Simulation summary

1. N(CH3)2 adsorbed on Al/Rh-terminated RhAl(110) precovered with 15.8 Al per nm², 1.01 nm² cell: RPBE//rev-vdW-DF2 (remark: the same calculation in rev-vdW-DF2 missed its lab check on clean surfaces; the surface itself rearranges) E_form (ref. CH4(g), NH3(g), H2(g)) 1.71 eV, adsorption energy difference from the bare surface (positive if weaker) -0.85 eV
2. SiCl4* ⟶ SiCl3* + Cl* on a 10.1 nm⁻² Pt-precovered, Si-terminated PtSi(011) surface (b < a < c), supercell area of 1.58 nm²: optB88-vdW//rev-vdW-DF2 (remark: not checked against measurements; the surface itself rearranges; an adsorbed state may be short-lived) reaction energy with each species adsorbed separately -1.69 eV